Simulation summary

Compound  Symmetry  Functional  Result
A15 V$_3$Ge(221)  Pm$\bar{3}$n  r2SCAN  surface energy 2.4 J/m²
HoSe$_2$  P4/nmm  r2SCAN+rVV10  bulk modulus 88 GPa